wurtzite gallium(III) nitride, Rh_Ga, charge 0, spin 1, about C3v symmetry, nucleus: Ga with 4 N at 1.94 to 1.96 Å, 3.15 Å from the atom with the most spin, mean of 3 alike | DD-PBE0 on HSE06 geometries | quadrupole coupling eQVzz/h of ⁶⁹Ga: -3.20 MHz | net spin on the atom (in its Voronoi cell): 0.001 electrons
monoclinic gallia, Li_Ga–Ti_Ga, charge +1, spin 1, on the Ga site with 4 O at a mean 1.84 Å and the Ga site with 6 O at a mean 2.00 Å, about C1 symmetry, nucleus: Ga with 4 O at 1.82 to 1.89 Å, 1.89 Å from the atom with the most spin | r2SCAN on HSE06 geometries (remark: the sign means little, as η is near 1) | quadrupole coupling eQVzz/h of ⁶⁹Ga: 21.2 MHz